a-InGaZnO<sub>4</sub> (cooling rate 3 K/ps), In atom (with a share of the trapped electrons; neighbours O at 2.16, 2.30, 2.33 and 2.42 Å; nearest metal Zn at 2.66 Å; 3.46 Å from the defect) at interstitial H (charge -1; as a hydroxyl; nearest metals Zn at 2.3 Å, Zn at 2.6 Å, Zn at 2.6 Å, In at 2.7 Å and Zn at 2.9 Å) / r²SCAN (remark: such values missed their lab check, which had only other elements; a learned potential made the glass; metals trap two of the electrons, and in HSE06 such forms are almost never as stable as charge +1; includes a lasting rearrangement of the glass) / QCC C_Q for In-115: -298 MHz / EFG tensor asymmetry: 0.27